Calculated properties

CaPdGa2Si (Cmcm) by r²SCAN → CIE L* 77, colour parameter a* 1, b* 0.00, chroma C* 1
TaCo2B2 (P2_1/m) by r²SCAN → CIE L* 79, colour parameter a* 1, b* 4, chroma C* 4
YZr2NiCu2Al3 (Amm2) by r²SCAN → CIE L* 77, colour parameter a* 1, b* 0.00, chroma C* 1
SrPdZnSi2 (I-4m2) by r²SCAN → CIE L* 69, colour parameter a* -3, b* -4, chroma C* 5
ScPd (Pm-3m) by r²SCAN → CIE L* 71, colour parameter a* 9, b* 27, chroma C* 29
Ba2Pd6BAs (R-3m) by r²SCAN → CIE L* 75, colour parameter a* 2, b* 8, chroma C* 8
Ba2Mg3Zn6 (Cmmm) by r²SCAN → CIE L* 84, colour parameter a* 0.00, b* 3, chroma C* 3
Mg6AlSn (Amm2) by r²SCAN → CIE L* 94, colour parameter a* 0.00, b* 0.00, chroma C* 0.00
ZrNbAl4 (F-43m) by r²SCAN → CIE L* 77, colour parameter a* 2, b* 0.00, chroma C* 2
ZrCrAs (P-62m) by r²SCAN → CIE L* 78, colour parameter a* -3, b* 1, chroma C* 3
YSc3Ag4 (P4/mmm) by r²SCAN → CIE L* 68, colour parameter a* 6, b* 4, chroma C* 7
Zr2As2SeS (Imm2) by r²SCAN → CIE L* 73, colour parameter a* -1, b* 4, chroma C* 4
MgTiPd2Cu2Al2 (P-4m2) by r²SCAN → CIE L* 75, colour parameter a* 1, b* -5, chroma C* 5
Ca2Ni6SiB (R-3m) by r²SCAN → CIE L* 80, colour parameter a* -2, b* 6, chroma C* 6
Y3Pd12Ga (P4/mmm) by r²SCAN → CIE L* 77, colour parameter a* -1, b* -4, chroma C* 4
Zr2Ti2GaC3 (P6_3/mmc) by r²SCAN → CIE L* 74, colour parameter a* 2, b* 4, chroma C* 4
Hf2TaRu5B2 (P4/mbm) by r²SCAN → CIE L* 79, colour parameter a* 0.00, b* -1, chroma C* 1
TiNiAuAl (F-43m) by r²SCAN → CIE L* 71, colour parameter a* 3, b* -7, chroma C* 8
LuY3S4 (C2/m) by r²SCAN → CIE L* 91, colour parameter a* -4, b* 28, chroma C* 29
Cu5Zn2Ga2 (C2/m) by r²SCAN → CIE L* 84, colour parameter a* 4, b* 8, chroma C* 9
Ba2Au4GeSi3 (P-4m2) by r²SCAN → CIE L* 77, colour parameter a* 1, b* 6, chroma C* 6
Zr4Pd3Pt (Pm) by r²SCAN → CIE L* 77, colour parameter a* -1, b* 8, chroma C* 8
Sr3Mg2In (P-3m1) by r²SCAN → CIE L* 84, colour parameter a* -4, b* 3, chroma C* 5
HoNiGe2 (Cmcm) by r²SCAN → CIE L* 75, colour parameter a* 2, b* 0.00, chroma C* 2
SrCa2YPt (P4/mmm) by r²SCAN → CIE L* 81, colour parameter a* 0.00, b* 5, chroma C* 5
La4As2N2Se (C2/m) by r2SCAN+rVV10 → CIE L* 62, colour parameter a* -2, b* -3, chroma C* 3
La2Au2In3 (C2/m) by r²SCAN → CIE L* 81, colour parameter a* 0.00, b* 6, chroma C* 6
Sr3Rh4Sn13 (Pm-3n) by r²SCAN → CIE L* 80, colour parameter a* -1, b* 2, chroma C* 3
YZr2Ru3 (P4/mmm) by r²SCAN → CIE L* 74, colour parameter a* 5, b* 2, chroma C* 6
Ca6In5Al (Cmmm) by r²SCAN → CIE L* 81, colour parameter a* 10, b* -1, chroma C* 10
La3Rh2Al9 (Immm) by r²SCAN → CIE L* 79, colour parameter a* -1, b* 2, chroma C* 2
La3Mg3In8 (Immm) by r²SCAN → CIE L* 82, colour parameter a* 1, b* -1, chroma C* 2